Calculated properties

At the r2SCAN level, AuCo2Fe2Ti (Imm2) (remark: doubtful) shows a distance from iron to the furthest atom in its first coordination sphere of 2.429 Å. According to r2SCAN, Sr3Fe2O5 (Immm) (at 2 GPa) has a distance from iron to the furthest atom in its first coordination sphere of 1.971 Å and a volume change of -2.290 %. According to r2SCAN, Fe2MgO3 (C2/m) (4.5 GPa) (remark: not the ground state) has a distance from iron to the furthest atom in its first coordination sphere of 2.143 Å and a volume change of -2.438 %. According to r2SCAN, Fe3Co2 (C2/m) (-1.2% isotropic strain within the (001) plane) has a distance from iron to the furthest atom in its first coordination sphere of 2.478 Å and a relative change in the (001) interplanar spacing of 0.749 %.